Calculated properties

Pb on Hf's site in monoclinic HfO2 (space group P21/c) (charge +1, spin 1/2, about C1 symmetry, nucleus: Hf with 7 O at 2.04 to 2.21 Å, 2.14 Å from the atom with the most spin) was studied in DFT-HSE06 (remark: the isotropic part lacks core polarization), where its isotropic component of the ¹⁷⁷Hf hyperfine tensor equals -18.6 MHz and its dipolar ¹⁷⁷Hf hyperfine coupling constant T (A∥ = a_iso + 2T) equals -0.76 MHz.

Within HSE06-D3(BJ)//r2SCAN+rVV10, the etch step CH3Cl(g) → CH3 (on 1 Ge) + Cl (on 1 Si) (CH3Cl breaking its C-Cl bond) on bare Si0.5Ge0.5(100) in the p(2×2) buckled-dimer reconstruction (1.22 nm² surface cell) (remark: not checked against measurements; one random arrangement of the alloy) is found to have an activation energy from the adsorbed state of 0.32 eV, an E(TS) − E(separated reactants) of -0.34 eV, a reverse activation barrier of 2.44 eV and an effective barrier (largest energy rise from an earlier to a later state along the pathway) of 0.32 eV.

a near-interface Si vacancy, HfO2/SiO2 on (110) Si (6.5 Å into the Si from interface 4, the lower (110) face of Si against SiO2, at a site bonded to 4 Si) was studied in TASK (remark: one site in one model; a nearby site is lower; a lower state of another sort isn't counted; the same calculation in HSE06 missed its lab check), where its U_eff = E(q+1) + E(q−1) − 2E(q) at q = +1 equals 0.27 eV, its U_eff = E(q+1) + E(q−1) − 2E(q) at q = 0 equals 0.75 eV and its U_eff = E(q+1) + E(q−1) − 2E(q) at q = -1 equals 0.29 eV.

the reaction CH3N(CH3)CHC(CH3)O* → N(CH3)2* + CH3C(CH)O* on Al/Cu-terminated η2-CuAl(001) (axes b < c < a) was studied in RPBE//rev-vdW-DF2 (remark: not checked against measurements), where its reaction energy at infinite separation of the adsorbed species equals -0.94 eV.

Within DFT-HSE06, hydrogen at an interstitial site next to magnesium-site scandium in MgO (charge +1, spin 1/2, about C3v symmetry, nucleus: O with 1 H at 1.74 Å and 6 Mg at 2.09 to 2.19 Å, 1.74 Å from the atom with the most spin) (remark: this charge is never the stable one) is found to have a smallest-magnitude principal value of the ¹⁷O hyperfine tensor of -80.4 MHz, an intermediate-magnitude principal value of the ¹⁷O hyperfine tensor of -80.4 MHz, a largest-magnitude principal value of the ¹⁷O hyperfine tensor of -163 MHz and a core-polarisation term of the isotropic ¹⁷O HFCC of 22.0 MHz.

Aluminum-site rhenium in alpha-Al2O3 (total spin moment of 3 μB in the +1 charge state and 2 μB in the 0 charge state) was studied in DD-r2SCAN, where its ΔQ in the one-dimensional configuration coordinate diagram (+1/0) equals 0.99 amu^½ Å and its ΔR_max between charge states +1 and 0 equals 0.08 Å.

Within DFT-r2SCAN, monoclinic P21/c ZrO2 with 6.25% cation-site Lu doping and 1.56% of O sites vacant for charge compensation (in-plane lattice fixed to the polar phase's (111) plane at +2% biaxial strain, most stable orientation of this phase, one Zr30Lu2O63 special quasirandom structure) (remark: not checked against measurements) is found to have an energy above the polar Pca2_1 film of -10.5 meV per formula unit.

Within ωB97M-V/C-PCM//B3LYP-D4, H3O⁺-assisted cleavage of the W–O bond by HF in water for the WO2(OH)-OWO2OH cluster model of WO3 (1 M pre-complexed etchant, +3 explicit H2O, new metal-ligand bond forms first) (remark: this method missed its lab check; no saddle was found, so a constrained structure stands in for it; includes the metal's uptake of water; the metal may hold too few waters; forms with a further bridge, which can be much lower, were left out) is found to have a G(TS2) − G(separated reactants) for the W–O bond-breaking step at 25 °C of -27.9 kJ/mol.